At the HSE06 on r²SCAN geometries level, an O atom (bonded to 4 In; 3.97 Å from the defect) at interstitial H (charge -1; as H on metal; nearest metals In at 1.9 Å, In at 2.0 Å, In at 2.9 Å, In at 3.1 Å and In at 3.1 Å) in a-In2O3 (remark: such values missed their lab check; a learned potential made the glass; usually not the lowest form at this charge) shows a ¹⁷O quadrupolar coupling constant C_Q of -1.77 MHz.
According to r²SCAN ΔSCF on r²SCAN+rVV10 geometries, an F atom (in F5W; bonded to W; 2.6 Å above the adsorbate-free surface's top heavy atom; one of 2 alike) of reacted WF6 (split into F5W (on O and Zr) and F (on Zr)) on bare monoclinic-phase ZrO2 (-111) substrate (0.75 nm⁻² coverage) (remark: its lab check passed, but had no case like this; other products may be lower) has a F 1s core-level binding energy (CLBE, from the surface's pre-adsorption vacuum level, aligned to one measured peak) of 689.72 eV.
At the optB88-vdW//r²SCAN+rVV10 level, MoO2Cl2 adsorbed on a full inhibitor layer of CF3COOH (bound by CF3COOH → C2OF3* + O* + ½ H2; 3.9 per nm²), less one molecule per cell, on bare Mo(110) (1.54 nm² cell) (remark: not checked against measurements) shows an E_ads of the molecule (negative = bound) of -1.96 eV.
According to ωB97M-V/SMD//B3LYP-D4, the second transition state in the aqueous cleavage of the Si-Si bond of SiH(SiH3)2-SiH3 (a cluster model of silicon) by water (helped by ethylenediamine) (3 further explicit waters, etchant at 1 mol/L, associative path; at this point: Si-Si breaks and H transfer) has a Wiberg bond index (WBI) for the Si-Si bond to the departing group of 0.25, a q_IAO(central Si) of 0.61 e and a q_IAO(leaving Si) of -0.16 e.
At the ωB97M-V//PBE0-D3(BJ) level, the gas-phase reaction Rh(iPr-amd)(chd) + H2 → RhH(chd) + HiPr-amd (chd: 1,3-cyclohexadiene, iPr-amd: N,N'-diisopropylacetamidinato) (remark: not checked against measurements; unsure, as CCSD(T) disagrees) shows a molar enthalpy of reaction, Δ_rH_m, at 298 K of 142.6 kJ mol⁻¹, a ΔG (298 K, 1 bar) of 118 kJ mol⁻¹, a ΔG (500 K, 1 bar) of 99 kJ mol⁻¹ and a ΔG (700 K, 1 bar) of 81 kJ mol⁻¹.
At the RPBE on rescaled rev-vdW-DF2 geometries level, O in place of one Ir atom 0.7 Å below the stepped Ir(211) surface (O relaxes off the site) (remark: the same calculation in rev-vdW-DF2 missed its lab check on pure metals; metastable, as the impurity lies over 1 eV lower away from the site) shows an E_sub (O from H2O(g) − H2(g), Ir to Ir(s)) of 2.25 eV and an impurity segregation energy, E(this site) − E(same site type 4.6 Å deep) of -2.14 eV.
At the transition-state theory on rev-vdW-DF2//r²SCAN+rVV10 level, the reaction O-H* + Mo(NMe2)4 → O-Mo(NMe2)3* + HNMe2 (Mo(NMe2)4 = tetrakis(dimethylamido)molybdenum) at a full inhibitor layer of (dimethylamino)trimethylsilane (bound by SiMe3(NMe2) + H* → SiC3H9* + C2H7N; 2.8 per nm²) on amorphous SiO2 with 4.1 OH per nm² (1.45 nm² cell, gas at 10 Pa) (remark: not checked against measurements; from a constrained structure, not a true saddle; one patch of a glass that a learned potential made; the slab has a lower form; with estimated vibrations) shows an Arrhenius Ea of the reaction from the adsorbed state at 250 °C of 2.71 eV, a log10 k_fwd (k_fwd in s⁻¹, adsorbed reactant) at 250 °C of -16.3, a lg(k_rev/s⁻¹), T = 250 °C of 6.2 and a base-10 logarithm of the reactive sticking coefficient, 250 °C of -31.9.
According to HSE, B on C's site in 3C-SiC in F-43m (3C polytype, charge +1, spin 1, about C3v symmetry, nucleus: Si with 3 C at 1.89 Å and 1 B at 1.93 Å, 1.93 Å from the atom with the most spin) (remark: the ground state is unsure) has a net unpaired spin inside the atomic Voronoi polyhedron of 0.001 electrons, a Ns↑ − Ns↓ in the atom's PAW sphere of -0.004 electrons, a spin-up minus spin-down p occupation in the atom's PAW sphere of -0.011 electrons and a d-projected spin magnetization within the atom's PAW sphere of 0.012 electrons.